Crystal, System, Functional, Remark, Result
P on Si's site near the interface of nitrided SiO2 on the polar faces of 4H-SiC, "3.3 Å into the 4H-SiC from interface 1, the Si face, (0001), of 4H-SiC against nitrided SiO2", TASK, one site in one model; a metastable level in HSE06; the same calculation in HSE06 missed its lab check, Fermi level above the 4H-SiC VBM at which charge states +1 and 0 have equal formation energy 2.85 eV; Fermi level above the 4H-SiC VBM at which charge states 0 and -1 have equal formation energy 2.64 eV
C dangling bond (backed by three Si) with added OH near the interface of Al2O3 on 4H-SiC(0001), "1.0 Å into the 4H-SiC from interface 2, the C face, (000-1), of 4H-SiC against Al2O3", HISS, one site in one model; a metastable level in HSE06; a lower structure may be missing; includes a wider rearrangement of the stack; involves a charge that breaks a bond of the interface's own; the carrier is trapped on other atoms nearby; its depth differs with its charge; the same calculation in HSE06 missed its lab check, Fermi level above the 4H-SiC VBM at which charge states 0 and -2 have equal formation energy 1.39 eV; Fermi level above the 4H-SiC VBM at which charge states -1 and -2 have equal formation energy 0.36 eV